First-principles data

Q: What does DFT (r2SCAN) give for a substitutional Ag atom (Ag_{Ge}) in α-germanium (lowest-energy structure taken separately for each charge) (remark: the spin is unsure)?
A: The isotropic elastic dipole in charge state 0 (positive for lattice expansion) is 2.7 eV.

Q: What does DD-r²SCAN give for a W substitutional on Ga (W_{Ga}) in zinc-blende gallium(III) arsenide [F-43m] (lowest-energy structure taken separately for each charge)?
A: The triply degenerate eigenvalue of the elastic dipole tensor (q = +1, EF = Ev, > 0 for dilatation of the crystal) is 2.6 eV.